Simulation summary

rhombohedral ordered In0.4Ga0.6As (R3m), (0001) in-plane biaxial strain of -1% | PBE | strain along the (0001) plane normal: 0.495 %
wurtzite AlAs, (0001) in-plane biaxial strain of +2% | PBE | strain along the (0001) plane normal: -0.846 %
rhombohedral Sb3As (R-3m), (0001) in-plane biaxial strain of -1.5% | PBE | strain along the (0001) plane normal: 1.904 %
hexagonal WCrTe4 (P-6m2), (0001) in-plane biaxial strain of +1.2% | rev-vdW-DF2 | strain along the (0001) plane normal: -1.456 %
Be5Sc (P6/mmm), -0.5% biaxial strain in the (0001) plane | r²SCAN | strain along the (0001) plane normal: 0.170 %
Ti3C2Si (P63/mmc), +2.4% biaxial strain in the (0001) plane | PBEsol | strain along the (0001) plane normal: -1.371 %
Y2Sc2InN5 (R3m), +1.5% biaxial strain in the (0001) plane | PBEsol | strain along the (0001) plane normal: -0.808 %
rhombohedral ordered InSe0.75S0.25 (R3m), (0001) in-plane biaxial strain of -2.4% | PBE+D3(BJ) | strain along the (0001) plane normal: 2.054 %